Computed values

1. CuAl5 (Cmcm): DFT-r2SCAN density 3.45 g cm⁻³, energy relative to competing phases 38 meV per atom, cohesive energy of the solid 3.71 eV/atom, DOS at the Fermi level 0.29 per eV per atom
2. CaMg30FeO32 (P4/mmm): r2SCAN+U density 3.66 g cm⁻³, energy relative to competing phases 19 meV per atom
3. CaSc2O4 (Pnma): DFT-r2SCAN density 3.93 g cm⁻³, energy relative to competing phases -16 meV per atom, cohesive energy of the solid 6.75 eV/atom; vs observed: density 3.89 g/cm³
4. Pr3NiSn7 (Amm2): DFT-r2SCAN density 7.60 g cm⁻³, energy relative to competing phases 13 meV per atom, DOS at the Fermi level 0.37 per eV per atom